DFT results

Ni2AuSi (Fm-3m, no. 225) was studied in PBEsol (remark: doubtful: the cell is unstable against strain in DFT), where its c11 equals 196.4 GPa, its c12 equals 209.8 GPa and its c44 equals -34.96 GPa.

SbAlP2 (P3m1) was studied in PET-OMAD-S (machine-learned potential) (remark: doubtful: the cell is unstable against strain in DFT), where its c11 equals 88.08 GPa, its c12 equals 32.82 GPa, its c13 equals 17.72 GPa, its c33 equals 32.27 GPa and its c44 equals -43.19 GPa.

ZnCa2As2 (I4/mmm, no. 139) was studied in PBEsol+D3(BJ) (remark: doubtful: the cell is unstable against strain in DFT), where its c11 equals 83.33 GPa, its c12 equals 36.89 GPa, its c13 equals 2.10 GPa, its c33 equals 95.45 GPa and its c44 equals -11.59 GPa.

Within PET-OMAD-S (machine-learned potential), Zr (Fm-3m, no. 225) is found to have a c11 of 77.03 GPa, a c12 of 82.63 GPa and a c44 of 31.81 GPa.

SnLiP (P4/nmm, no. 129) was studied in MACE-MPA-0 (machine-learned potential) (remark: doubtful: the cell is unstable against strain in DFT), where its c11 equals 29.93 GPa, its c12 equals 43.40 GPa, its c13 equals 22.60 GPa, its c33 equals 61.85 GPa and its c44 equals 10.29 GPa.

CsZnPS4 (I-4) was studied in PET-OMat-S+D3(BJ) (machine-learned potential) (remark: doubtful: the cell is unstable against strain in DFT), where its c11 equals 50.50 GPa, its c12 equals 22.20 GPa, its c13 equals 23.98 GPa, its c33 equals 24.93 GPa and its c44 equals -75.13 GPa.

Within PET-OMAD-S (machine-learned potential), MgCN2 (R-3m, no. 166) is found to have a c11 of 145.9 GPa, a c12 of 47.14 GPa, a c13 of 62.91 GPa, a c33 of 371.2 GPa and a c44 of -2.52 GPa.

tetragonal CaC2 was studied in PBEsol, where its c11 equals 103.8 GPa, its c12 equals 31.74 GPa, its c13 equals 17.07 GPa, its c33 equals 246.5 GPa and its c44 equals -1.96 GPa.

Be2HgP2 (P-3m1, no. 164) was studied in PET-MAD-S 1.6 (machine-learned potential), where its c11 equals 136.8 GPa, its c12 equals 65.73 GPa, its c13 equals 51.88 GPa, its c33 equals 105.8 GPa and its c44 equals -56.99 GPa.

Within PET-OMAD-S (machine-learned potential), ScCuO2 (R-3m, no. 166) (with the lattice vectors of CuGaO2) is found to have a c11 of 300.4 GPa, a c12 of 157.4 GPa, a c13 of 188.8 GPa, a c33 of 580.6 GPa and a c44 of -7.60 GPa.

Al6Ca (Pm-3m, no. 221) was studied in MACE-MPA-0 (machine-learned potential), where its c11 equals 58.41 GPa, its c12 equals 19.19 GPa and its c44 equals -14.31 GPa.

Within PET-MAD-S 1.6 (machine-learned potential), Zr2P2S (P-3m1) (remark: doubtful: the cell is unstable against strain in DFT) is found to have a c11 of -126.6 GPa, a c12 of 269.8 GPa, a c13 of 39.80 GPa, a c33 of 153.5 GPa and a c44 of -754.0 GPa.